Simulation summary

Within WC, PtAgBi2 (space group P-3m1) is found to have a density of states within about 0.4 eV of the Fermi level of 0.382 states/eV per atom.